Crystal, Symmetry, Method, Result
La2NiCuBi4, No. 115, r2SCAN+rVV10, electric field gradient V_zz at La -2.01 ×10²¹ V/m²; electric field gradient asymmetry η at the lanthanum nucleus 0.84; La quadrupolar coupling constant C_Q (absolute value) 10.0 MHz; highest La NQR frequency 1.99 MHz; electric field gradient V_zz at Cu 0.32 ×10²¹ V/m²; electric field gradient asymmetry η at the copper nucleus 0.00
Sr3MnRuO7, No. 107, HSE, maximum magnitude of the atomic-sphere moment μ(Mn) 3.07 μ_B; maximum magnitude of the atomic-sphere moment μ(Ru) 1.35 μ_B; maximum magnitude of the atomic-sphere moment μ(O) 0.21 μ_B
Ba3(SeO3)2Br2, No. 15, r2SCAN shifted to the HSE06 gap, direct absorption edge (α = 1 μm⁻¹) 5.65 eV; theoretical absorption onset energy minus bandgap 0.09 eV; direct absorption edge (α = 10 μm⁻¹) 6.08 eV; direct optical absorption coefficient α at λ = 589 nm 0.00 per μm; ideal solar cell efficiency for a 0.5 μm thick absorber with direct absorption only 0.0 %
C3H3AgN2O3S, No. 14, r2SCAN+rVV10, nearest-neighbour N–H distance 1.02 Å; nearest-neighbour C–H distance 1.08 Å; nearest-neighbour C–N distance 1.33 Å; shortest C–C distance 1.39 Å; nearest-neighbour O–S distance 1.46 Å; nearest-neighbour Ag–N distance 2.11 Å
C4H4Mn3O10P2, No. 2, r2SCAN+U+rVV10, theoretical slope of the minimum direct gap vs. ln(V/V_0) 2.71 eV; log-log slope of magnetic moment versus volume 0.03; K 43.2 GPa
VWP4, Cm, r²SCAN, mean V Bader volume 8.8 Å^3; mean W Bader volume 13.0 Å^3; mean P Bader volume 15.9 Å^3
SrSc2(SeO3)4, No. 2, r²SCAN, n-type DOS effective mass 5.5 mₑ; CB effective density of states at 300 K 3.2e+20 cm⁻³; ΔE to next CB 0.12 eV; m_h 2.6 mₑ; hole density-of-states effective mass 3.0 mₑ; hole effective density of states (Nv) at 300 K 1.3e+20 cm⁻³
RbPbAsCl6, No. 149, r2SCAN+rVV10, heat of formation -1.33 eV atom⁻¹